First-principles data

formula, symmetry, theory, bulk modulus K [GPa]
TiRu3, P63/mmc, MACE-MPA-0 (machine-learned potential), 244